Computed values

crystal & case & functional & remark & result \\
\hline
1,3-dimethylimidazol-2-ylidene adsorbed on Mo(110), with half a layer of O in threefold hollows (2×1) & not dissociated, surface concentration 0.89E14 cm-2 & r2SCAN+rVV10 & - & minimum C-Mo distance between adsorbate C and surface Mo 2.30 Å; largest C-H bond length change, adsorbed minus free molecule 0.017 Å; largest C-N bond length change, adsorbed minus free molecule -0.010 Å \\
1,3-dimethylimidazol-2-ylidene adsorbed on bare β-Mo2N(001) & coverage 0.69 per nm², intact & vdW-DF2 & the surface is metastable, as it has a lower form & minimum C-Mo distance between adsorbate C and surface Mo 2.07 Å \\